compound & space group & theory & electronic density of states near the Fermi level (within about 0.4 eV) [states/eV per atom] \\
\hline
GaBa$_6$Sb$_2$ & P31m & r²SCAN & 0.961 \\